rev-vdW-DF2 run on a-SiO2 with 4.1 surface OH sites per nm², band of the Si-O stretch of OH bonded to Si (mixed with the bend of OH bonded to Si; motion of the slab's own bonds; one mode per cell) at the reacting site after the step O-H* + (O)2MoCl3* → (O)3MoCl2* + HCl (earlier: MoCl5 binds at O-H and loses Cl as HCl, then the grafted group loses Cl as HCl to another O-H), cell covering 1.5 square nanometres (remark: not checked against measurements; one small patch, and a learned potential made the glass; the product may have lower forms) finished: infrared intensity (per cell, field normal to the surface) = 9.6 km/mol